Calculated properties

Ba3HfTi2O9 (space group Pmm2), +0.8% uniaxial strain along [010]
functional: r2SCAN
computed smallest direct gap: 2.920 eV

Eu<sub>2</sub>SrP<sub>2</sub>O<sub>8</sub> (space group R-3m, No. 166)
functional: revTPSS
computed band gap: 0.79 eV

ZrPtS<sub>4</sub>, two-dimensional structure, uniaxially strained in-plane by +2%, normal to a shortest lattice vector
functional: PBE
ionization energy: 6.21 eV

In<sub>4</sub>AlPSb<sub>4</sub> (space group P4mm, No. 99)
functional: RPBE
density of states within about 0.2 eV of the Fermi level: 0.439 states/eV per atom

InGa4YN6 (space group P3m1)
functional: rev-vdW-DF2
hole mass (harmonic mean over directions): 0.579 m_e

GaSc2N3 (space group P-3m1)
functional: MACE-MPA-0 (machine-learned potential)
lowest optical phonon at the zone centre (negative if imaginary): 104.0 cm⁻¹

HScO<sub>2</sub> (space group Pa-3, No. 205)
functional: LAK
volume: 9.0 Å³ per atom

Ho<sub>14</sub>Mn<sub>3</sub>As<sub>12</sub> (space group R3, No. 146)
functional: PBE
formation energy: -1.05 eV per atom

Au<sub>8</sub>O<sub>3</sub>S (space group P-42m, No. 111), ε<sub>biax</sub> = +1.6% in the (001) plane
functional: PW91
hole mass (harmonic mean over directions): 0.283 m_e

NbWMo (space group I4mm)
functional: PBE
density of states within about 0.2 eV of the Fermi level: 0.420 states/eV per atom
mean Fermi velocity: 8.196 10⁵ m/s

GeS, sheet
functional: WC
ionization energy: 4.60 eV

Sn<sub>2</sub>SeTe, two-dimensional structure, biaxial in-plane strain ε = +1%
functional: PBEsol
remark: doubtful
hole mass (harmonic mean over directions): 0.062 m_e

ω-Ti, (10-10)-plane biaxial strain: +3%, cell clamped out of plane
functional: PET-OMAD-S (machine-learned potential)
lowest optical phonon at the zone centre (negative if imaginary): 111.4 cm⁻¹

K<sub>4</sub>NaCl<sub>5</sub> (space group R-3m, No. 166), ε<sub>biax</sub> = +1.2% in the (0001) plane
functional: PBE
lattice constant a: 4.459 Å
lattice constant c: 53.72 Å
density: 1.921 g/cm³
mean distance to the nearest neighbour: 3.119 Å
shortest distance from K to its first shell of neighbours: 3.176 Å
longest distance from K to its first shell of neighbours: 3.177 Å

Heusler TiCo2Sn (space group Fm-3m), at 4.5 GPa
functional: LDA
computed band gap: 0.00 eV

Pb<sub>2</sub>ZrTiO<sub>6</sub> (space group I4/m, No. 87), (001)-plane biaxial strain: +1.6%, cell clamped out of plane
functional: PBEsol
mean distance to the nearest neighbour: 2.130 Å
shortest distance from Zr to its first shell of neighbours: 2.093 Å
longest distance from Zr to its first shell of neighbours: 2.113 Å

ScCu2InS4 (space group I-4), +1.5% biaxial strain in the (100) plane
functional: PBEsol
energy relative to the unstrained cell: 1.515 meV/atom
mean in-plane stress, positive in tension: 0.842 GPa

ZrNbN<sub>2</sub> (space group P4/mmm, No. 123), under uniaxial strain of +2% in the [001] direction
functional: PBEsol
density of states within about 0.2 eV of the Fermi level: 0.432 states/eV per atom
energy relative to the unstrained cell: 7.183 meV/atom
uniaxial stress, positive in tension: 10.87 GPa

GaAlNP (space group P3m1, No. 156), under uniaxial strain of -2% in the [11-20] direction
functional: MACE-MPA-0+D3(BJ) (machine-learned potential)
energy relative to the unstrained cell: 2.038 meV/atom
uniaxial stress, positive in tension: -2.124 GPa

Ag<sub>4</sub>PdNiSn<sub>2</sub> (space group P-4m2, No. 115), sheared by +3% between the [001] and [110] axes
functional: PBE
remark: doubtful
density of states at the Fermi level: 0.453 states/eV per atom

MgCd2Te3 (space group P3m1)
functional: LAK
computed band gap: 1.57 eV

HfZr<sub>3</sub>C<sub>3</sub>N (space group R3m, No. 160)
functional: PET-OMAD-S (machine-learned potential)
volume: 12.4 Å³ per atom

AgCu<sub>11</sub>Al<sub>4</sub> (space group P-4m2, No. 115), ε<sub>biax</sub> = +1.5% in the (001) plane
functional: PBE
strain normal to the (001) plane: -2.418 %

PbCdS2 (space group P4/mmm)
functional: LAK
density of states within about 0.2 eV of the Fermi level: 0.073 states/eV per atom

Pb<sub>3</sub>ZrTi<sub>2</sub>O<sub>9</sub> (space group Pm, No. 6), -1.5% axial strain along [010] at fixed cross-section
functional: r2SCAN
computed band gap: 2.44 eV

Gd<sub>3</sub>OSF<sub>5</sub> (space group Pm, No. 6)
functional: PBE+U
formation energy: -4.01 eV per atom

ZnSiN<sub>2</sub> (space group P-6m2, No. 187), 8 GPa
functional: rev-vdW-DF2
lattice constant a: 3.151 Å
lattice constant c: 5.101 Å
density: 4.599 g/cm³
mean distance to the nearest neighbour: 1.819 Å
shortest distance from Si to its first shell of neighbours: 1.819 Å
longest distance from Si to its first shell of neighbours: 1.819 Å

SnSi<sub>2</sub>O<sub>6</sub> (space group C2, No. 5), (001)-plane biaxial strain: -2.25%, cell clamped out of plane
functional: PBE
hole mass (harmonic mean over directions): 2.977 m_e

NaMgBO<sub>3</sub> (space group C2/c, No. 15), under uniaxial strain of +0.5% in the [100] direction
functional: GLLB-SC
remark: doubtful
hole mass (harmonic mean over directions): 2.119 m_e

antifluorite K₂PtCl₆
functional: HSE06@PBE
computed band gap: 3.14 eV

SnGeSi<sub>6</sub> (space group R3m, No. 160)
functional: PBE
volume: 22.5 Å³ per atom

In<sub>4</sub>AlGa<sub>3</sub>P<sub>6</sub>As<sub>2</sub> (space group Pm, No. 6), (001)-plane biaxial strain: -2.4%, cell clamped out of plane
functional: PBE
remark: doubtful: the gap is so narrow that the bands may be inverted
electron effective mass: 0.06 electron masses